r2SCAN+U run on tetragonal V5Nb3O20 in No. 85 finished: density = 3.92 g/cm³, energy above competing phases = 16 meV/atom
r2SCAN meta-GGA run on orthorhombic PbAl2O4 (lead aluminate) in No. 40 finished: shear modulus = 41 GPa, Young's modulus = 105 GPa
r2SCAN meta-GGA run on monoclinic Ga2Cd2TlKRb4Se8 in No. 4, temperature: 300 finished: lattice thermal conductivity along c at 300 K by the Boltzmann equation in r2SCAN = 0.24 W/(m K)
phonons at Γ and the response to a field (r2SCAN) run on rhombohedral Re3W3TlSe8 in No. 146, temperature: 900, bands: hse06, carriers: electrons, doping: 19 finished: static permittivity, as AMSET was given it = 15.9, polar phonon's effective energy = 9 meV
r2SCAN+rVV10 run on orthorhombic Zn2NI (102) in No. 61 finished: surface energy = 0.6 J/m2
HSE06 hybrid DFT run on cubic WBa3N4 in No. 217 finished: calculated least direct gap = 2.80 eV
isotropic Eliashberg theory in r2SCAN run on monoclinic MoTaTi2C4 in No. 10 finished: superconducting temperature by isotropic Eliashberg theory in r2SCAN = 8.9 K
Boltzmann equation in r2SCAN run on Na2ZnPbSn4 in Cc finished: share of the lattice thermal conductivity that is tunnelling between modes at 300 K by the Boltzmann equation in r2SCAN = 20.00 %, ratio of the best direction's lattice thermal conductivity to the worst's at 300 K by the Boltzmann equation in r2SCAN = 1.14, lattice thermal conductivity in its worst direction at 300 K by the Boltzmann equation in r2SCAN = 0.71 W/(m K), mean width of the phonons, as a share of their frequency, at 300 K by the Boltzmann equation in r2SCAN = 4.20 %, mean lattice thermal conductivity at 300 K by the Boltzmann equation in r2SCAN = 0.75 W/(m K)
r2SCAN meta-GGA run on RhSbAs in P21/c finished: calculated band gap = 0.4 eV [expt.: band gap 0.4 eV (ceramic, 300 to 500 K, thermal gap, approximate, resistivity vs temperature)]
r2SCAN meta-GGA run on tetragonal Ga2HgSiSb4 (110) in No. 121 finished: surface energy = 0.5 J/m2
the Bethe-Salpeter equation (on r2SCAN's bands) run on monoclinic MgRb2I4 in No. 11 finished: binding energy of the lowest singlet exciton by the Bethe-Salpeter equation = 0.569 eV, height of the first bright exciton above the lowest singlet = 0.000 meV, separation of the lowest singlet from the first that isn't dark = 0.000 meV, total oscillator strength of the first bright exciton = 1.44 per nm³, best-polarised oscillator strength of the first bright exciton = 4.3 per nm³, height of the lowest singlet exciton above the lowest triplet = 163.8 meV
r2SCAN meta-GGA run on Tc5Si3 in P4/mmm finished: formation energy = -0.4 eV/atom
r2SCAN meta-GGA run on orthorhombic Be2SiO4 (beryllium orthosilicate) in No. 31, temperature: 300 finished: lattice thermal conductivity along c at 300 K by the Boltzmann equation in r2SCAN = 86.14 W/(m K)
r2SCAN meta-GGA run on rhombohedral GaLiP2S6 in No. 146 finished: shear modulus = 15 GPa, Young's modulus = 37 GPa
derived from Boltzmann transport at a constant relaxation time (r2SCAN's bands fitted to HSE06's, with spin-orbit coupling), and from Boltzmann transport with scattering in proportion to the density of states (r2SCAN's bands fitted to HSE06's, with spin-orbit coupling) run on monoclinic CaSr2Ge2N2 in No. 11 finished: Seebeck coefficient without doping at 300 K on which both models agree = -2 μV/K
PBEsol, with independent particles run on tetragonal In8Ag2Rh7 in No. 139, gap: HSE06 finished: thickness for an optical density of 3 at 193 nm = 49 nm, film's refractive index n at 193 nm = 2.22, film's extinction coefficient k at 193 nm = 2.12
r2SCAN meta-GGA run on ZnV2C MAX phase finished: bulk modulus = 176 GPa
Boltzmann equation in PET-MAD, on a structure that the potential relaxed and DFT didn't run on trigonal Ga3La2KGeAs4O2 in No. 156, temperature: 300 finished: share of the lattice thermal conductivity that is tunnelling between modes at 300 K by the Boltzmann equation in a learned potential = 3.21 %, share of the heat-carrying phonons' scattering that is by four-phonon collisions at 300 K by the Boltzmann equation in a learned potential = 8.6 %, free path beyond which half of the heat is carried at 300 K by the Boltzmann equation in a learned potential = 18.8 nm
r2SCAN meta-GGA run on orthorhombic Al2TlRbO4 in No. 61 finished: density = 5.59 g/cm³, energy above competing phases = 2 meV/atom, cohesive energy = 5.23 eV/atom
phonons alone in r2SCAN, at 300 K run on rhombohedral ZrMgY2LiN4 in No. 160, spin-orbit: if heavy finished: phonon-limited resistivity at 300 K in r2SCAN, with any correction for spin-orbit coupling = 50.56 μΩ cm, mean free path of electrons at 300 K in r2SCAN, with any correction for spin-orbit coupling = 5.9 nm
harmonic phonons in HSE06 (as a correction to r2SCAN's, with PBEsol+U's Born charges) run on orthorhombic FeAcO3 in No. 74, element: O finished: lowest optical phonon at Γ (negative if imaginary) by HSE06 = 50 cm⁻¹, highest phonon at Γ without the LO shift by HSE06 = 702 cm⁻¹, lowest phonon among the waves that double the cell (negative if imaginary) by HSE06 = 14 cm⁻¹, most imaginary phonon (negative, or 0 if there is none) by HSE06 = 0 cm⁻¹, top of the phonon spectrum by HSE06 = 702 cm⁻¹, mean phonon frequency by HSE06 = 294 cm⁻¹
r2SCAN meta-GGA run on L10 iron palladium in No. 123 finished: density = 9.84 g/cm³, energy above competing phases = 8 meV/atom, cohesive energy = 4.50 eV/atom, states at Fermi level = 0.61 per eV per atom
r2SCAN+rVV10 run on trigonal ordered CuSe0.75S0.25 in No. 156 finished: least plasma energy over polarisations = 3.51 eV, ratio of the second-greatest to the greatest of the three principal plasma energies = 1, share of sunlight that a flat surface absorbs = 39 %, transmittance of daylight through a film 10 nm thick = 81 %, plasmonic quality −ε1/ε2 at 1064 nm = 1.00, reflectance at 1064 nm = 76 %
HSE06 hybrid DFT run on cubic PtBa2Te in No. 225 finished: calculated band gap = 1.5 eV